Calculated properties

PET-OMat-S (machine-learned potential) predicts that LaNi₂In₂B (lanthanum nickel indium boride) (space group P4/mmm) has a formation energy of -0.26 eV/atom.